Simulation summary

Ti4C3Bi [R-3m]
functional: LDA
remark: doubtful: it includes the strain energy of another functional's geometry
formation energy: -0.74 eV per atom

RhSeSO8 [Cm]
functional: r2SCAN+D3(BJ)
remark: doubtful: it includes the strain energy of another functional's geometry
formation energy: -0.84 eV per atom

B2CV6 [R-3]
functional: PET-MAD-S 1.6 (machine-learned potential)
formation energy: -0.35 eV per atom

NbRh2Al [P4/mmm]
functional: r2SCAN
formation energy: -0.84 eV per atom

Nb6AlSn [Pm-3]
functional: HSE06
remark: doubtful: it includes the strain energy of another functional's geometry
formation energy: -0.26 eV per atom

CuAlTe2 [Pm], sheet, 1 layer
functional: r2SCAN+D3(BJ)
formation energy: -0.25 eV per atom

TiCo2Al2 [I4mm]
functional: HSE06
remark: doubtful: it includes the strain energy of another functional's geometry
formation energy: -0.33 eV per atom

KHBr2 [P6_3/mmc]
functional: optPBE-vdW
remark: doubtful: it includes the strain energy of another functional's geometry
formation energy: -1.17 eV per atom

Hf2Pt2S3Se5 [Cm], sheet, 1 layer
functional: r2SCAN+D3(BJ)
formation energy: -0.89 eV per atom

Ti4Ru3 [R-3]
functional: PBEsol
formation energy: -0.63 eV per atom

Ag9Cu [P2/m]
functional: PET-OMat-S (machine-learned potential)
formation energy: 0.03 eV per atom

Ti5WRu6 [Immm]
functional: r2SCAN-L
remark: doubtful: it includes the strain energy of another functional's geometry
formation energy: -0.60 eV per atom

BaCa2ZnSe4 [Cmcm]
functional: SCAN+rVV10
remark: doubtful: it includes the strain energy of another functional's geometry
formation energy: -1.90 eV per atom

Cs2SnHgBr6 [R-3]
functional: LDA
remark: doubtful: it includes the strain energy of another functional's geometry
formation energy: -1.41 eV per atom

WRu3Si2 [P4/mmm]
functional: BLYP
remark: doubtful: it includes the strain energy of another functional's geometry
formation energy: -0.17 eV per atom

RbNbAsO5Cl [P4/nmm]
functional: HSE06
formation energy: -2.03 eV per atom

Ba3Se2Po [P-3m1]
functional: PET-MAD-S 1.6 (machine-learned potential)
formation energy: -2.24 eV per atom

In2PSb [Cm]
functional: LDA
remark: doubtful: it includes the strain energy of another functional's geometry
formation energy: -0.12 eV per atom

Ni5O8 [C2/m]
functional: r2SCAN+rVV10
remark: not the ground state; doubtful: it includes the strain energy of another functional's geometry
formation energy: -1.07 eV per atom

MgRhCoSi [F-43m]
functional: HSE06
remark: doubtful: it includes the strain energy of another functional's geometry
formation energy: -0.53 eV per atom

Rb4AlInGa4 [Imm2]
functional: HSE06
formation energy: -0.11 eV per atom

MnPd10 [C2/m]
functional: r2SCAN+rVV10
remark: doubtful: it includes the strain energy of another functional's geometry
formation energy: -0.15 eV per atom

MgZrZn2 [P4/mmm]
functional: r2SCAN+SOC
formation energy: -0.22 eV per atom

CuCd2InS4 [I-42m]
functional: HSE06
formation energy: -0.68 eV per atom